DFT results

[r2SCAN+U+rVV10] TlVCl3 [P63/mmc]: formation energy = -1.5 eV per atom
[r2SCAN+rVV10] TlAgNpCl6 [P-31c]: formation energy = -1.6 eV per atom